First-principles data

compound  system  functional  remark  ΔE_rxn for the ligand-uptake step [eV]
Mo(110) with one atom added on the surface  reaction Mo(HCOO)* + HCOOH(g) → Mo(HCOO)2* + 0.5 H2(g) at the added Mo atom (originally bonded to 4 Mo), 1.75 nm² slab cell  RPBE//r2SCAN+rVV10  not checked against measurements; a state may be metastable  -1.43
surface-fluorinated α-Al2O3(0001), 15.3 F nm⁻²  reaction Al(C2H5)2* + F* + C2H6(g) → Al(C2H5)3* + HF(g) at a top Al atom (originally bonded to 3 O and 3 F), 1.37 nm² slab cell  r2SCAN+rVV10  not checked against measurements  3.32
HfF4(100) facet  reaction Hf* + F* + HNMe2(g) → Hf(NMe2)* + HF(g) at a top Hf atom (originally bonded to 6 F), 1.52 nm² slab cell  rev-vdW-DF2//r2SCAN+rVV10  not checked against measurements  0.70
α-AlF3(11-20) surface  reaction Al* + F* + H2(g) → AlH* + HF(g) at a top Al atom (originally bonded to 5 F), 1.39 nm² slab cell  HSE06-D3(BJ)//r2SCAN+rVV10  not checked against measurements  1.56
fluorinated β-Ga2O3(010), with 11.6 F per nm²  reaction Ga(CH3COO)2* + F* + CH3COOH(g) → Ga(CH3COO)3* + HF(g) at a top Ga atom (originally bonded to 3 F and 2 O), 1.37 nm² cell  r2SCAN+rVV10  not checked against measurements; a state may be metastable; the surface is metastable, as it has a lower form  0.26
YF3(010) facet  reaction Y* + F* + CH4(g) → Y(CH3)* + HF(g) at a top Y atom (originally bonded to 8 F), 1.66 nm² slab cell  HSE06-D3(BJ)//r2SCAN+rVV10  not checked against measurements  2.80
SiO2(101) (α-cristobalite) with 4.9 F nm⁻²  reaction Si* + F* + SiI4(g) → SiI* + SiFI3(g) at a top Si atom (originally bonded to 3 O and 1 F), 1.63 nm² slab cell  r2SCAN+rVV10  not checked against measurements  0.18
MgCl2(10-14) facet  reaction Mg(PMe3)* + PMe3(g) → Mg(PMe3)2* at a top Mg atom (originally bonded to 5 Cl), 1.56 nm² slab cell  rev-vdW-DF2//r2SCAN+rVV10  not checked against measurements; a state may be metastable  -0.20
bare bixbyite In2O3(111)  reaction InCl3* + N2H4(g) → InCl3(N2H4)* at a top In atom (originally bonded to 5 O), 1.78 nm² cell  rev-vdW-DF2//r2SCAN+rVV10  not checked against measurements; a state may be metastable; the last uptake includes an O atom's return to its site  -1.28
β-ZrF4(-111)  reaction ZrCl2* + F* + SiCl4(g) → ZrCl3* + SiFCl3(g) at a top Zr atom (originally bonded to 6 F), 1.80 nm² cell  ωB97M-V//r2SCAN+rVV10  not checked against measurements; a state may be metastable  -0.04
β-ZrF4(100) with one extra ZrF4 unit  reaction Zr(hfac)2* + F* + Hhfac(g) → Zr(hfac)3* + HF(g) at the added Zr atom (originally bonded to 6 F), 1.54 nm² slab cell  HSE06-D3(BJ)//r2SCAN+rVV10  not checked against measurements; crowded by its periodic images  0.02
bare monoclinic HfO2(-111)  reaction Hf(OiPr)* + iPrOH(g) → Hf(OiPr)2* + H* (on O) at a top Hf atom (originally bonded to 6 O), 1.31 nm² cell  RPBE//r2SCAN+rVV10  not checked against measurements  -0.25
InF3(01-12) facet  reaction In(C2H5)2* + F* + Zn(C2H5)2(g) → In(C2H5)3* + ZnF(C2H5)(g) at a top In atom (originally bonded to 6 F), 1.17 nm² slab cell  RPBE//r2SCAN+rVV10  not checked against measurements; a ligand is more a radical than an anion; a state may be metastable; electrons also move or pair; its electronic state is in doubt  1.62
pristine Cr2O3(01-12) surface  reaction Cr* + CH3SH(g) → Cr(SCH3)* + H* (on O) at a top Cr atom (originally bonded to 5 O), 1.32 nm² slab cell  RPBE//r2SCAN+rVV10  not checked against measurements  -0.42
amorphous AlOF  reaction Al(acac)2* + F* + Sn(acac)2(g) → Al(acac)3* + SnF(acac)(g) at a top Al atom (originally bonded to 4 F and 2 O), in a rebuilt form of the surface, 1.39 nm² cell  r2SCAN+rVV10  not checked against measurements; a state may be metastable; crowded by its periodic images; one site of one small amorphous model  1.41
PbF2 (β polymorph), (111) surface  reaction Pb* + F* + Al(CH3)3(g) → Pb(CH3)* + AlF(CH3)2(g) at a top Pb atom (originally bonded to 7 F), 1.35 nm² slab cell  HSE06-D3(BJ)//r2SCAN+rVV10  not checked against measurements  0.58
a-GaF3  reaction Ga* + F* + Al(CH3)3(g) → Ga(CH3)* + AlF(CH3)2(g) at a top Ga atom (originally bonded to 5 F), 1.39 nm² slab cell  HSE06-D3(BJ)//r2SCAN+rVV10  not checked against measurements; one site of one small amorphous model  -1.75
NiCl2(10-14) facet  reaction NiI* + Cl* + HI(g) → NiI2* + HCl(g) at a top Ni atom (originally bonded to 5 Cl), 1.44 nm² slab cell  ωB97M-V//r2SCAN+rVV10  not checked against measurements  -0.07
ScF3(100) at its fivefold site  reaction Sc(CO)* + CO(g) → Sc(CO)2* at a top Sc atom (originally bonded to 5 F), 1.62 nm² cell  ωB97M-V//r2SCAN+rVV10  not checked against measurements; a state may be metastable  0.49
fluorinated wurtzite ZnO(10-10), with 11.9 F per nm²  reaction Zn(OH)* + F* + H2O(g) → Zn(OH)2* + HF(g) at a top Zn atom (originally bonded to 4 F and 1 O), 1.34 nm² cell  rev-vdW-DF2//r2SCAN+rVV10  not checked against measurements; the surface is metastable, as it has a lower form  0.07
NiF2(110) facet  reaction NiCl* + F* + SiCl4(g) → NiCl2* + SiFCl3(g) at a top Ni atom (originally bonded to 5 F), 1.20 nm² slab cell  RPBE//r2SCAN+rVV10  not checked against measurements; a state may be metastable  -0.32
CoCl2(10-14) facet  reaction Co* + pyridine(g) → Co(py)* (py = pyridine) at a top Co atom (originally bonded to 5 Cl), 1.49 nm² slab cell  HSE06-D3(BJ)//r2SCAN+rVV10  not checked against measurements  -1.23
MgF2(110) facet  reaction Mg* + F* + Hacac(g) → Mg(acac)* + HF(g) at a top Mg atom (originally bonded to 5 F), 1.58 nm² slab cell  RPBE//r2SCAN+rVV10  not checked against measurements  0.40
bare NiO(100)  reaction Ni(acnac)* + Hacnac(g) → Ni(acnac)2* + H* (on O) (acnac = 4-iminopent-2-en-2-olate) at a top Ni atom (originally bonded to 5 O), 1.38 nm² cell  RPBE//r2SCAN+rVV10  not checked against measurements  0.05